With DFT (PBEsol), we obtain for Pb$_{5}$Cl$_{2}$Br$_{8}$ (P4/n, no. 85) an arithmetic mean of the Voigt and Reuss shear moduli of 13.36 GPa, an aggregate Young's modulus Y (VRH) of 35.33 GPa, a stiffness matrix element C11 of 62.52 GPa, a stiffness matrix element C12 of 30.46 GPa and a stiffness matrix element C13 of 22.84 GPa. With DFT (PBEsol), we obtain for Mg$_{3}$PCl$_{3}$ (Pm$\bar{3}$m, no. 221) a B$_{0}$ of 57 GPa. Calculations on IrCoAl$_{2}$ (P4/mmm, no. 123) (under uniaxial strain of +1.2% in the [001] direction) with DFT (PBEsol) yield a V/N of 12.4 Å3/atom. Calculations on SiIn (F$\bar{4}$3m, no. 216) with DFT (LDA) yield a V/N of 26.3 Å3/atom. In experiments on unstrained GaN (P63mc), the band gap is 3.39 eV (bulk). With HSE06@PBE, we obtain for gallium nitride ((0001)-plane biaxial strain: -0.75%) a theoretical bandgap energy of 3.26 eV. With EAM (force field), we obtain for CoAg (P6$_{3}$/mmc, no. 194) (remark: without LO-TO splitting) a highest-frequency Γ mode without LO–TO splitting of 236 cm-1. With optB86b-vdW, we obtain for α-tin monoxide (P4/nmm, no. 129) (initial space group Cmce) an energy difference ΔE with respect to the P4/nmm phase of 0.00 meV per atom. Calculations on GaAlP2 (R3m) (R3m order with 12% unlike pairs) with GFN1-xTB (tight binding) yield a total energy minus that of the R3m configuration in which 25% of pairs are unlike of 9.655 meV per atom. With DFT (PBEsol), we obtain for TiSi2C3 (P3m1) (-1.5% biaxial strain in the (0001) plane) an average electron effective mass of 0.62 m₀. Calculations on HfTi$_{5}$C$_{3}$N$_{3}$ (Cm, no. 8) ((100)-plane biaxial strain: +2.4%) with DFT (r2SCAN) yield a V/N of 10.6 Å3/atom. With DFT (LDA), we obtain for Pb$_{4}$SSe$_{3}$ (P$\bar{6}$m2, no. 187) (remark: doubtful: it includes the strain energy of another functional's geometry) a formation energy of -0.38 eV/atom. Calculations on Pd$_{2}$Ni$_{2}$AuIn$_{5}$ (Pm, no. 6) ((001)-plane biaxial strain: +2%) with DFT (PBE) yield a theoretical bandgap energy of 0.00 eV. Calculations on CsCl-type PdLi ((001)-plane biaxial strain: +2%) with DFT (r2SCAN) yield a DOS within ~0.2 eV of E$_{F}$ of 0.289 states/eV per atom, an average Fermi velocity of 8.449 10⁵ m/s, a strain-induced change in total energy of 3.003 meV per atom and a ⟨σ$_{∥}$⟩ (tension positive) of 1.897 GPa. With hybrid DFT (HSE06), we obtain for Al$_{4}$PAs$_{2}$Sb (Pm, no. 6) (under uniaxial strain of +2.4% in the [001] direction) a theoretical bandgap energy of 1.30 eV. Calculations on AgCu2Sn (Pm) (-0.8% uniaxial strain along [010]) with DFT (LDA) yield a DOS within ~0.2 eV of E$_{F}$ of 0.241 states/eV per atom, a strain-induced change in total energy of 0.186 meV per atom and a uniaxial stress (tension positive) of -0.728 GPa. With PET-MAD-S 1.6+D3(BJ) (machine-learned potential), we obtain for a nanosheet of aluminum chloride (isotropic in-plane strain of +1%) a lowest optical phonon frequency at Γ (imaginary shown as negative) of 114.5 cm-1.